{"formula": "orthorhombic BeAlBS4", "sg": "Pnma, no. 62", "xc": "r2SCANh", "calculated lowest direct bandgap [eV]": 3.56, "crystallographic density D_x [g cm⁻³]": 2.53}
{"formula": "rhombohedral Ba2AsF", "sg": "R-3m, no. 166", "xc": "HSE", "calculated lowest direct bandgap [eV]": 1.77}
{"formula": "orthorhombic Sr2CrO3", "sg": "Immm, no. 71", "xc": "r²SCAN", "calculated lowest direct bandgap [eV]": 1.14}
{"formula": "Na2O2", "sg": "Pa-3", "xc": "HSE", "calculated lowest direct bandgap [eV]": 4.72}
{"formula": "triclinic NaVWO6", "sg": "P-1, no. 2", "xc": "HSE", "calculated lowest direct bandgap [eV]": 4.37}
{"formula": "Tl2PbGeSe4", "sg": "I-42m", "xc": "HSE", "calculated lowest direct bandgap [eV]": 1.52}
{"formula": "K2LiBO3", "sg": "C2", "xc": "GGA-PBE", "calculated lowest direct bandgap [eV]": 3.65}
{"formula": "scheelite-type SrZnF4", "xc": "r2SCAN+rVV10", "calculated lowest direct bandgap [eV]": 5.90}
{"formula": "hexagonal RbMgAs", "sg": "P-6m2, no. 187", "xc": "r²SCAN", "calculated lowest direct bandgap [eV]": 1.01}
{"formula": "perovskite CdHfO3", "xc": "r²SCAN", "calculated lowest direct bandgap [eV]": 3.10}
{"formula": "rhombohedral Lu2CuSe3Cl", "sg": "R3m, no. 160", "xc": "r2SCAN+rVV10", "calculated lowest direct bandgap [eV]": 1.67}
{"formula": "hexagonal KCdP", "sg": "P-6m2, no. 187", "xc": "HSE", "calculated lowest direct bandgap [eV]": 0.98}